{"compound": "rhombohedral Au₃NbS₃Te", "space_group": "R3m", "method": "DFT-PBEsol", "remark": "doubtful", "static dielectric constant": 9.2}
{"compound": "cubic MgZrIrAl", "space_group": "F4̄3m", "method": "DFT-PBEsol", "static dielectric constant": 37.2}
{"compound": "tetragonal K₃VO₄", "space_group": "I4̄2m", "system": "+1% biaxial strain in the (001) plane", "method": "DFT (r2SCAN)", "static dielectric constant": 6.4}
{"compound": "orthorhombic Sr₂GeO₄", "space_group": "Ama2", "system": "-2% biaxial strain in the (010) plane", "method": "DFT (r2SCAN)", "static dielectric constant": 11.5}
{"compound": "tetragonal Al₂SnSe", "space_group": "I4̄2d", "system": "on the lattice of Al2SnTe", "method": "DFT (r2SCAN)", "remark": "doubtful", "static dielectric constant": 17.1}
{"compound": "orthorhombic KLiTe", "space_group": "Pnma", "method": "DFT (r2SCAN)", "static dielectric constant": 9.2}
{"compound": "Cd2Mg2SSe3", "space_group": "P3m1", "method": "DFT-PBEsol", "remark": "doubtful", "static dielectric constant": 8.7}
{"compound": "rhombohedral RbYIn₂Br₆", "space_group": "R3", "system": "on the lattice of RbYIn2Cl6", "method": "DFT-PBEsol", "static dielectric constant": 9.9}